HSE06-D3(BJ)//r2SCAN+rVV10 run on Ge monolayer on Si(001)-(2×1), bare except at the reaction site, reaction PHC(CH3)3* → PC(CH3)3* + H* (decomposition of an adsorbed fragment; the group's H moves to a surface Ge atom that is three or more bonds from its site, and its P atom bonds to a surface Ge atom that is two bonds from its site) at the two atoms of one dimer (Ge-PHC(CH3)3 and Ge-H), 2.36 nm² surface cell (remark: not checked against measurements) finished: reaction energy to the product, at the best site found = 0.01 eV
r2SCAN ΔSCF on r2SCAN+rVV10 geometries run on non-crystalline SiO2 carrying 4.1 Si-CH3 terminations per nm² of surface, N atom (bonded to O and Si of the surface) of adsorbed atomic N, θ = 0.69 nm⁻² (remark: not checked against measurements; one small patch, and a learned potential made the glass; at best metastable, as a reacted form is lower; a bond of the surface opens; less sure, as electrons probably drifted into a level that the hole pulls down; about the mean of a spin-split line) finished: N 1s core-level shift with respect to N bound to 3 H atoms in gaseous NH3 = -0.96 eV, screening term in ΔEB(N 1s) relative to N bound to 3 H in NH3(g) = -2.54 eV